crystal & space group & case & theory & remark & result \\
\hline
Ti$_{2}$Sn & I4/mmm, No. 139 & - & HSE06 hybrid DFT & - & density of states N(E) averaged over approximately E$_{F}$ ± 0.2 eV 0.819 states/eV per atom; average electron speed at the Fermi level 2.146 10⁵ m/s \\
MgZnIn & P-6m2, No. 187 & (11-20) facet, 9.3 Å thick film & r2SCAN meta-GGA & doubtful & density of states N(E) averaged over approximately E$_{F}$ ± 0.2 eV 0.441 states/eV per atom \\
Li$_{3}$In$_{2}$ & R-3m, No. 166 & (10-11) facet, 7.8 Å thick film & DFT (PBEsol) & - & density of states N(E) averaged over approximately E$_{F}$ ± 0.2 eV 0.424 states/eV per atom \\
Ta$_{2}$Nb$_{5}$ & - & (0001)-cut slab, film thickness ~13 Å, {111}-oriented with respect to the parent cubic axes, Ti in place of the outermost Ta & HISS & - & density of states N(E) averaged over approximately E$_{F}$ ± 0.2 eV 0.936 states/eV per atom \\
Ta4C2N & R-3m & (11-20) surface, 6.2 Å film & DFT-LDA & - & density of states N(E) averaged over approximately E$_{F}$ ± 0.2 eV 0.677 states/eV per atom \\
Bi3Se4 & R-3m & sheet, 1 layer & DFT-LDA & - & density of states N(E) averaged over approximately E$_{F}$ ± 0.2 eV 0.339 states/eV per atom \\
Ta2WAl & P4/mmm & (110) surface, 4.7 Å film & r2SCAN+SOC & - & density of states N(E) averaged over approximately E$_{F}$ ± 0.2 eV 0.868 states/eV per atom \\
IrCoCuAl & F-43m, No. 216 & (1 1 0) facet, 6.2 Å thick film & DFT (PBEsol) & - & density of states N(E) averaged over approximately E$_{F}$ ± 0.2 eV 1.132 states/eV per atom; spin polarization near E$_{F}$ -60.48 %; largest local magnetic moment (spin contribution) 1.350 μ_B \\
Rh$_{4}$Pt$_{5}$Zn & P4/mmm, No. 123 & (1 1 0) facet, 7.7 Å thick film & r2SCAN meta-GGA & - & density of states N(E) averaged over approximately E$_{F}$ ± 0.2 eV 1.486 states/eV per atom \\
HfNi$_{7}$As$_{2}$ & I4/mmm, No. 139 & (1 0 0) facet, 5.6 Å thick film & HSE06 hybrid DFT & - & density of states N(E) averaged over approximately E$_{F}$ ± 0.2 eV 0.475 states/eV per atom \\
SrMg$_{2}$Y & P4/mmm, No. 123 & (1 1 0) facet, 11.1 Å thick film & DFT-LDA & - & density of states N(E) averaged over approximately E$_{F}$ ± 0.2 eV 1.099 states/eV per atom \\
ZrPd$_{2}$Zn$_{2}$ & P4/mbm, No. 127 & - & DFT (PBEsol) & doubtful & density of states N(E) averaged over approximately E$_{F}$ ± 0.2 eV 0.642 states/eV per atom \\